Computed values

formula  case  theory  remark  result
an adlayer of SiF on Si-terminated HfSi(210) (axes b < c < a)  1.07 nm² cell  rev-vdW-DF2  lies above a mixture of thinner and denser layers in rev-vdW-DF2  work function for an areal density of 1.9 adsorbates per nm² 4.66 eV; average QTAIM (Bader) charge per adsorbate at 1.9 nm⁻² -0.42 e; work function for an areal density of 5.6 adsorbates per nm² 5.87 eV; average QTAIM (Bader) charge per adsorbate at 5.6 nm⁻² -0.27 e
amorphous InGaZnO4 (cooled at 3 K/ps)  O atom (bonded to 1 In, 1 Ga and 1 Zn; to 1 In and 3 Zn without the defect; 1.64 Å from the defect) at an O vacancy holding one H (charge +1; as H on metal; the missing O was bonded to 1 In, 1 Ga and 1 Zn; nearest metals In at 1.7 Å, Ga at 2.1 Å, Zn at 2.2 Å, Zn at 2.8 Å and Ga at 3.0 Å)  r²SCAN  such values missed their lab check; a learned potential made the glass  ¹⁷O NMR quadrupolar coupling parameter C_Q 5.07 MHz; electric-field-gradient (EFG) asymmetry η 0.72